Simulation summary

TaNbP2 in Pc, -3% biaxial strain in the (001) plane by SevenNet-l3i5 (machine-learned potential) => average volume per atom 15.6 A^3/atom
antifluorite K2Te by PBE0@PBE => calculated direct gap Eg,dir 3.577 eV
PtNiSi in F-43m, no. 216 by SevenNet-0 (machine-learned potential) => E_f -0.61 eV/atom
InGaN2 in Cm by PET-OMAD-S (machine-learned potential) => VRH shear modulus G 70.78 GPa, Young's modulus (Voigt–Reuss–Hill average) 183.7 GPa
GaAl4As5 in Cm, no. 8, -3% uniaxial strain along [001], other dimensions held by mBJ => hole effective mass (harmonic mean over directions) 0.302 mₑ
Re2S3Se in P3m1 by GGA-PBE => density of states within about 0.2 eV of the Fermi energy 0.777 states/eV per atom
WPt3 in I4/mmm, no. 139, -2.25% biaxial strain in the (001) plane, other dimensions held by GGA-PBE => mean nearest-neighbour (NN) spacing 2.709 Å, minimum distance from W to its nearest neighbors 2.709 Å, maximum distance from W to its first-shell neighbors 2.783 Å
YLaAl2O6 in P-3m1, no. 164 by DFT-LDA => average volume per atom 12.2 A^3/atom
Rb2S3 in Cmc21, -0.5% biaxial strain in the (100) plane by GGA-PBE => hole effective mass (harmonic mean over directions) 3.380 mₑ, E_strain 0.121 meV per atom, average in-plane normal stress (+ tensile, − compressive) -0.114 GPa
NiHgF3 in Pm-3m, no. 221, spins alternating (111) planes by GGA-PBEsol => magnetization M 0.00 μB/atom
Pb2HfNbO6 in P4/mmm, no. 123, -1.2% biaxial strain in the (110) plane by GGA-PBEsol => unit cell dimension a 4.076 Å, length of lattice vector c 8.060 Å, density 9.700 g cm⁻³, mean nearest-neighbour (NN) spacing 2.182 Å, minimum distance from Nb to its nearest neighbors 1.980 Å, maximum distance from Nb to its first-shell neighbors 2.038 Å
Sc3TiN4 in Pm-3m, no. 221, +2% uniaxial strain along [111] by r2SCAN meta-GGA (remark: doubtful) => density of states within about 0.2 eV of the Fermi energy 0.165 states/eV per atom